First-principles data

[r²SCAN-D4/SMD//B3LYP-D4] aqueous reaction HOOCCOOH + Sn(OH)3(OIn(OH)2(H2O)) → Sn(OH)3(OC(O)(C(O)(OH))) + In(OH)3(H2O), undissociated species, c = 1 mol/L, pure H2O as implicit solvent only (remark: checked against only a few measurements): Δ_rG(25 °C) = -2.7 kJ mol⁻¹
[LC-ωPBE-D3(BJ)/SMD//B3LYP-D4] conversion of Si(NH2)3(NHCH3) and HF to CH3(NH2) and SiF(NH2)3 in an aqueous medium, undissociated species, c = 1 mol/L, pure H2O as implicit solvent only (remark: checked against only a few measurements; the continuum hydrates HF too weakly): Δ_rG(25 °C) = -99.7 kJ mol⁻¹